First-principles data

At the ωB97M-V/C-PCM//B3LYP-D4 with no outer waters level, the aqueous equilibrium [Fe(H2O)6]³⁺ + C2H6O7P2²⁻ ⇌ [Fe(C2H7O7P2)(OH)(H2O)4]⁺ + H2O (ligand, in any protonation state: 1-hydroxyethane-1,1-diphosphonate) (remark: the same calculation in ωB97M-V/SMD missed its lab check) shows a log10 of the binding constant at 25 °C of 37.2. At the transition-state theory on rev-vdW-DF2//r²SCAN+rVV10 (no better than guessing on published processes) level, the initial uptake of bis(ethylcyclopentadienyl)ruthenium after the inhibitor acetylacetone (enol) (100 Pa; a layer with a one-molecule gap in each cell wherever it stays) on bare W(110) against SiOCH (modelled by methylated amorphous SiO2 with 2.8 Si-CH3 and 1.4 OH per nm²) (precursor at 10 Pa) (remark: this method missed its lab check on sticking probabilities; first steps on ideal surfaces, not a film's selectivity; one patch of a glass that a learned potential made; the limits are for a further step that takes 1 s or no time; the slab may have a lower form; this approach missed its lab check on selectivity; uptake on SiOCH may be too high; uptake on W(110) may be too high) shows a lower limit of log10 of the uptake rate on W(110) over that on SiOCH (150 °C) of 19.1 and a upper limit of log10 of the uptake rate on W(110) over that on SiOCH (150 °C) of 22.0. At the r²SCAN level, the H_{i}–Li_{Ga} center in wurtzite gallium nitride (P63mc) (net spin 1 μB at charge 0 and 0 μB at charge -1) (remark: this method missed its lab check) shows a transition level above valence band (0/-1) of 0.21 eV and a transition level below conduction band (0/-1) of 2.15 eV. At the r²SCAN+rVV10 level, a 5-atom W cluster on W(110) (lowest flat-lying form) shows a shortest W-W distance within the cluster of 2.53 Å, a shortest distance to a surface W atom of 2.47 Å, a net Bader charge on the cluster of -0.66 e, a net Hirshfeld spin moment on the cluster of 0.0 μB and an adhesion energy against the free cluster frozen in this shape (positive if bound) of 23.80 eV.